Simulation summary

Crystal; Theory; Result
the gas-phase addition WO2Cl2 + NH3 → WO(NH2)(OH)Cl2; ωB97X-D3(BJ); Hirshfeld charge of the tungsten atom in the product 0.77 e
insertion channel of the gas-phase SiCl2 + WOF4 reaction leading to WO(SiCl2F)F3; ωB97X-D3(BJ); "Hirshfeld charge of the tungsten atom in the product 0.82 e; Hirshfeld charge of the silicon atom in the product 0.31 e"